Calculated properties

At the WC level, merenskyite (palladium ditelluride) (+2% uniaxial deformation along [11-20], cell otherwise fixed) shows a density of states within about 0.2 eV of the Fermi level of 0.487 states/eV per atom and a mean Fermi velocity of 6.217 10⁵ m/s. According to DFT (r2SCAN), MgCd2S2Te (P3m1) (+4.5% biaxial strain in the (0001) plane, other dimensions held) has an energy relative to the unstrained cell of 36.85 meV/atom and a mean in-plane stress, positive in tension of 4.311 GPa. At the EV93 level, Ga4TeSe2S (Pm) shows a mean electron effective mass of 0.27 m_e. According to DFT (LDA), L12 TaIr3 (Pm-3m) (at 2 GPa) has a density of states within about 0.2 eV of the Fermi level of 0.360 states/eV per atom and a mean Fermi velocity of 6.247 10⁵ m/s. At the DFT (r2SCAN) level, La2SnPbO2 (P4mm, #99) shows a volume of 23.9 Å³/atom. At the HISS level, ZrSnS2Te2 (P3m1) (-0.75% uniaxial strain along [11-20]) shows a computed band gap of 0.00 eV. At the PET-MAD-S 1.6 (machine-learned potential) level, TiGeO4 (Cmmm, #65) (under uniaxial strain of +1.5% in the [001] direction) shows a mean lattice thermal conductivity at 300 K of 17.41 W/(m K) and a mean lattice thermal conductivity at 300 K with a single isotope of each element of 17.64 W/(m K). According to SOGGA, Ti4Ir (I4/m, #87) has a volume of 15.4 Å³/atom.